Calculated properties

With r²SCAN, we obtain for Sc6Ru2In [Immm] a mean atomic volume of 21.3 Å³/atom. Calculations on Al₂MgCl₈ [C2/c, monoclinic] with r2SCAN+rVV10 yield a mean atomic volume of 25.3 Å³/atom.